[DFT-LDA] 2H-tungsten diselenide, lithium atom occupying a tungsten lattice site (Li_W), 1 in 18 (remark: doubtful: the moment doesn't fit the electron count, so bands are partly filled on this k-mesh): calculated maximum gap around the Fermi energy = 0.496 eV, calculated energy of the lowest unoccupied state relative to the highest occupied state = 0.000 eV; vs expt.: undoped WSe2 (2H, P63/mmc): band gap = 1.2 eV (bulk, indirect)
[HSE06+D3(BJ)] titanium triselenide (#11): calculated maximum gap around the Fermi energy = 0.332 eV, calculated energy of the lowest unoccupied state relative to the highest occupied state = 0.332 eV
[r2SCAN meta-GGA] TaLa2KO6 (#12), sulfur atom occupying an oxygen lattice site (S_O) (site 1 of 4), 1 in 24: calculated maximum gap around the Fermi energy = 3.617 eV, calculated energy of the lowest unoccupied state relative to the highest occupied state = 3.617 eV
[r2SCAN meta-GGA] ordered Ge0.5625Si0.4375 (#25): calculated maximum gap around the Fermi energy = 0.587 eV, calculated energy of the lowest unoccupied state relative to the highest occupied state = 0.587 eV
[DD-RSH-CAM] chalcopyrite silver gallium selenide (#122), rhenium atom occupying a gallium lattice site (Re_Ga), 1 in 8 (remark: doubtful): calculated maximum gap around the Fermi energy = 0.947 eV; vs expt.: undoped AgGaSe2 (chalcopyrite, I-42d): band gap = 1.8 eV (298 K)
[HSE06 hybrid DFT] AlBGaP3 (No. 156), zinc dopant on a boron site (site 1 of 2), on 1 of 6 sublattice sites: calculated maximum gap around the Fermi energy = 1.473 eV, calculated energy of the lowest unoccupied state relative to the highest occupied state = 0.000 eV
[AM05] lithium niobite (#194): calculated maximum gap around the Fermi energy = 1.640 eV, calculated energy of the lowest unoccupied state relative to the highest occupied state = 1.640 eV
[SCAN+rVV10] Ba5Sb4 (#14): calculated maximum gap around the Fermi energy = 0.364 eV, calculated energy of the lowest unoccupied state relative to the highest occupied state = 0.364 eV
[GGA-PBEsol] In2Ga4P5Sb (Cm), Sn substituting for Ga (site 4 of 4), 1 in 12: calculated maximum gap around the Fermi energy = 0.293 eV, calculated energy of the lowest unoccupied state relative to the highest occupied state = 0.000 eV
[HSE06 hybrid DFT] K2As3 (Fmmm), Ba substituting for K (8-fold site), 1 in 12: calculated maximum gap around the Fermi energy = 0.624 eV, calculated energy of the lowest unoccupied state relative to the highest occupied state = 0.000 eV
[GGA-PBEsol] Cd3SeTe2 (#3) (remark: doubtful: it relaxed to a cell whose proportions differ from the given one's by over 8%): calculated maximum gap around the Fermi energy = 0.483 eV, calculated energy of the lowest unoccupied state relative to the highest occupied state = 0.483 eV
[HSE06 hybrid DFT] CuRbC2 (#131), nitrogen atom occupying a carbon lattice site (N_C), 1 in 16: calculated maximum gap around the Fermi energy = 2.813 eV, calculated energy of the lowest unoccupied state relative to the highest occupied state = 0.000 eV
[HSE06 hybrid DFT] Al2CuLiSe4 (#82): calculated maximum gap around the Fermi energy = 3.022 eV, calculated energy of the lowest unoccupied state relative to the highest occupied state = 3.022 eV
[optB88-vdW] Zn3Be2Se5 (#160), neutral selenium vacancy (V_Se) (site 3 of 5), 40-atom cell: calculated maximum gap around the Fermi energy = 1.075 eV, calculated energy of the lowest unoccupied state relative to the highest occupied state = 1.075 eV
[GAM] LiGaSi (F-43m), Al substituting for Ga, 1 in 16: calculated maximum gap around the Fermi energy = 0.588 eV, calculated energy of the lowest unoccupied state relative to the highest occupied state = 0.588 eV
[HSE06 hybrid DFT] MgK2C2O6 (#166), aluminum atom occupying a carbon lattice site (Al_C), 1 in 8: calculated maximum gap around the Fermi energy = 5.168 eV, calculated energy of the lowest unoccupied state relative to the highest occupied state = 0.605 eV, highest spin moment of any atom = 0.262 Bohr magnetons
[BLYP] wurtz-stannite copper zinc silicon sulfide: calculated maximum gap around the Fermi energy = 1.689 eV, calculated energy of the lowest unoccupied state relative to the highest occupied state = 1.689 eV; vs expt.: band gap = 3.1 eV (wurtz-stannite, indirect, E parallel to c, extrapolated to 0 K)
[GW (G0W0 from r²SCAN)] SrAg2SeTe (P3m1): calculated maximum gap around the Fermi energy = 1.178 eV, calculated energy of the lowest unoccupied state relative to the highest occupied state = 1.178 eV
[HSE06 hybrid DFT] Ti2Sn2S5Se3 (Cm), N substituting for S (site 3 of 4), 1 in 10: calculated maximum gap around the Fermi energy = 0.312 eV, calculated energy of the lowest unoccupied state relative to the highest occupied state = 0.000 eV
[r2SCAN meta-GGA] AlGa5P4As2 (#8), neutral phosphorus self-interstitial (P_i), 36-atom cell: calculated maximum gap around the Fermi energy = 0.958 eV, calculated energy of the lowest unoccupied state relative to the highest occupied state = 0.000 eV
[HSE06 hybrid DFT] ZnCd5S6 (#6), lithium atom occupying a cadmium lattice site (Li_Cd) (site 1 of 5), 1 in 20: calculated maximum gap around the Fermi energy = 2.284 eV, calculated energy of the lowest unoccupied state relative to the highest occupied state = 0.000 eV
[DFT-LDA] calcite-type iron borate, neutral oxygen self-interstitial (O_i), 40-atom cell: calculated maximum gap around the Fermi energy = 0.459 eV, calculated energy of the lowest unoccupied state relative to the highest occupied state = 0.459 eV
[HSE06 hybrid DFT] ordered Hg0.2Zn0.8S0.8Se0.2 (#8): calculated maximum gap around the Fermi energy = 1.894 eV, calculated energy of the lowest unoccupied state relative to the highest occupied state = 1.894 eV
[optPBE-vdW] ordered Hf0.6Zr0.2Ti0.2Se2, sulfur atom occupying a selenium lattice site (S_Se) (site 2 of 10) in a sheet, 1 in 20: calculated maximum gap around the Fermi energy = 0.326 eV, calculated energy of the lowest unoccupied state relative to the highest occupied state = 0.326 eV
[GGA-PBEsol] cubic perovskite barium stannate, yttrium atom occupying a tin lattice site (Y_Sn), 1 in 8: calculated maximum gap around the Fermi energy = 1.928 eV, calculated energy of the lowest unoccupied state relative to the highest occupied state = 0.000 eV; vs expt.: undoped BaSnO3 (perovskite, Pm-3m): band gap = 3.1 eV
[r2SCAN meta-GGA] GaAg2BSe4 (#82): calculated maximum gap around the Fermi energy = 1.309 eV, calculated energy of the lowest unoccupied state relative to the highest occupied state = 1.309 eV
[HSE06 hybrid DFT] IrSr3O6 (#14), neutral oxygen vacancy (V_O) (site 1 of 3), 40-atom cell (remark: not the ground state): calculated maximum gap around the Fermi energy = 0.502 eV, calculated energy of the lowest unoccupied state relative to the highest occupied state = 0.502 eV, net spin magnetic moment per cell = 10 Bohr magnetons, highest spin moment of any atom = 1.451 Bohr magnetons
[GGA-PBEsol] ordered Mg0.5Hg0.5SiP2 (#82): calculated maximum gap around the Fermi energy = 1.420 eV, calculated energy of the lowest unoccupied state relative to the highest occupied state = 1.420 eV
[HSE06 hybrid DFT] chalcopyrite CuGaS2 (I-42d), C substituting for Ga, 10% C (remark: doubtful: the cell's symmetry or starting geometry may have kept it from a lower structure): calculated maximum gap around the Fermi energy = 1.447 eV, calculated energy of the lowest unoccupied state relative to the highest occupied state = 0.000 eV; vs expt.: undoped CuGaS2 (I-42d): band gap = 2.43 eV
[HSE12+SOC] Si3Ge2Sn (#25): calculated maximum gap around the Fermi energy = 0.773 eV, calculated energy of the lowest unoccupied state relative to the highest occupied state = 0.773 eV
[HSE06+D3(BJ)] VTe2H (R3m), Nb substituting for V, 1 in 13: calculated maximum gap around the Fermi energy = 1.252 eV, calculated energy of the lowest unoccupied state relative to the highest occupied state = 1.252 eV
[HSE06 hybrid DFT] CrCu2Se4 (#121), neutral copper vacancy (V_Cu), 35-atom cell: calculated maximum gap around the Fermi energy = 0.776 eV, calculated energy of the lowest unoccupied state relative to the highest occupied state = 0.000 eV